Calculated properties

Task: estimate the r²SCAN with semicore states result for a Ga atom (bonded to 4 O at 1.82 to 1.87 Å) in low-density a-InGaZnO4 model with ρ = 4.75 g·cm⁻³ (non-defective cell, melt-quench realization 2) (remark: such values missed their lab check; a learned potential made the glass).
Answer: C_Q (e²qQ/h) of ⁷¹Ga 25.4 MHz

Task: estimate the optB88-vdW on rev-vdW-DF2 geometries result for an ordered monolayer of the amine C6H7N (R-NH2 → RNH2*, R = phenyl) on adsorbate-free monoclinic HfO2(-111) surface (remark: not checked against measurements; a small difference, which magnifies errors; at one density or more, protons moved, so the layer isn't quite the equation's product).
Answer: ΔE_rxn per additional molecule for a coverage change from 2.29 to 4.58 nm⁻² (exothermic if negative) -1.0 eV

Task: estimate the r²SCAN with spin–orbit coupling + Boltzmann transport with a constant mean free path result for La7Rh3 [P63mc] (r2SCAN structure) (remark: the same calculation in r2SCAN missed its lab check).
Answer: Hall carrier concentration nH at 295 K (from the magnitude of the mean RH) 2.33 ×10²² cm⁻³ and Hall mobility per nanometre of carrier mean free path (T = 295 K) 0.895 cm2/V·s

Q: What does PBEsol give for an individual Cu ad-atom on Cu(111) whose topmost layer has one in four atoms replaced by W (remark: the same calculation in r2SCAN+rVV10 missed its lab check on metal adatoms; the added element's arrangement is assumed)?
A: The adsorption energy relative to the free atom (negative = bound) is -3.261 eV.

Task: estimate the PBE0-D4//rev-vdW-DF2 result for solid C3H9B3Cl3N3 (SMILES CN1B(Cl)N(C)B(Cl)N(C)B1Cl) (molecular crystal, space group P-1, 4 formula units per primitive cell) (remark: the same calculation in rev-vdW-DF2 missed its lab check on differences between like compounds).
Answer: vibrationless sublimation energy Δ_subE at 0 K 88.3 kJ mol⁻¹, molar enthalpy of sublimation at T = 298 K 83.9 kJ mol⁻¹ and D4 dispersion contribution to the static sublimation energy 101.3 kJ mol⁻¹

Q: What does HSE06 on r²SCAN geometries give for the coherent twin boundary with (111) as the twin plane in AlSb [F-43m] (rotation-type twin, compressed by 3% perpendicular to the fault plane, constant-stress enthalpy including the work term, boundary-to-boundary separation 34 Å) (remark: not checked against measurements)?
A: The theoretical reference band gap, defect-free bulk is 1.499 eV.

Q: What does r²SCAN-D4//PBE0-D3(BJ) give for the gas-phase reaction CrCp2 + NH3 → CrCp(NH2) + CpH (remark: not checked against measurements; a ground state's spin is unsure; the products need a change of spin; the barrier from the reactants' complex may be much higher)?
A: The single-step enthalpy barrier at 298 K from separated reactants is 137.3 kJ mol⁻¹.

Task: estimate the PBEsol result for Sb replacing Si at the coincidence-lattice interface between Si-terminated CoSi2(111) and N-terminated TaN(0001) in the WC structure (area per solute 0.86 nm², supercell with 7:12 surface cells, rotation angle 10.9°, in-plane strains in TaN of -2.2% and -2.2%) (remark: not checked against measurements; an idealized interface, with no sites tried inside the TaN; a lower structure may exist; the clean interface may be only metastable).
Answer: lowest segregation energy, referenced to a substitutional site in bulk CoSi2 (negative values favour segregation) -0.74 eV

Task: estimate the HSE06 on r²SCAN+rVV10 geometries result for SnS-structured monolayer GeSe (in a form with no polar shift, on the polar form's lattice) (remark: not checked against measurements).
Answer: total energy with respect to the polar structure 518.86 meV per 4-atom cell

Q: What does r²SCAN ΔSCF on r²SCAN+rVV10 geometries give for a Si atom (in Cl2Si; bonded to 2 Cl, and to 2 Co of the surface) of reacted SiCl4 (split into Cl2Si (on Co) and 2 × Cl (on Co)) on pristine Co(0001) (at a coverage of 1.19/nm²) (remark: not checked against measurements; other products may be lower)?
A: The work-function-corrected Si 2p3/2 binding energy shift vs. Si with 4 bonded Cl neighbours in SiCl4 vapour (Φ of the adsorbate-free surface added) is -4.75 eV, the initial-state contribution to ΔCEBE(Si 2p3/2) w.r.t. Si bonded to 4 Cl in an isolated SiCl4 molecule, with the work function φ of the adsorbate-free slab added is -1.42 eV and the relaxation contribution to the Si 2p3/2 chemical shift relative to Si bonded to 4 Cl in the free SiCl4 molecule, after addition of the adsorbate-free substrate's work function is -3.33 eV.

Task: estimate the transition-state theory on optB88-vdW//r²SCAN+rVV10 (no better than guessing on published processes) result for the initial uptake of tricarbonyl(1,3-cyclohexadiene)ruthenium with no inhibitor on bare Mo(110) versus amorphous SiO2 with 4.1 OH per nm² (precursor at 10 Pa) (remark: r2SCAN+rVV10 missed its lab check on sticking probabilities; first steps on ideal surfaces, not a film's selectivity; one patch of a glass that a learned potential made; the limits are for a further step that takes 1 s or no time; the slab has a lower form; this approach missed its lab check on selectivity; uptake on Mo(110) may be too high; uptake on SiO2 may be too low).
Answer: lower bound on the base-10 logarithm of the uptake rate on Mo(110) relative to SiO2 at 150 °C 1.5, lower bound on the base-10 logarithm of the uptake rate on Mo(110) relative to SiO2 at 250 °C 2.3, lower bound on the base-10 logarithm of the uptake rate on Mo(110) relative to SiO2 at 350 °C 2.8, upper bound of log_10(r_Mo(110)/r_SiO2), r = uptake rate, at 150 °C 10.0, upper bound of log_10(r_Mo(110)/r_SiO2), r = uptake rate, at 250 °C 10.7 and upper bound of log_10(r_Mo(110)/r_SiO2), r = uptake rate, at 350 °C 9.7

Q: What does scalar-relativistic LDA give for the niobium–tellurium neutral-atom pair in isolation (lowest state found, classical two-body scattering using the repulsive portion of V(R), COM collision energy) (remark: not checked against measurements)?
A: The momentum-transport cross section for collisions at 100 eV is 5.49 Å², the momentum-transport cross section for collisions at 300 eV is 3.44 Å², the momentum-transport cross section for collisions at 1000 eV is 1.89 Å² and the momentum-transport cross section for collisions at 3000 eV is 1.02 Å².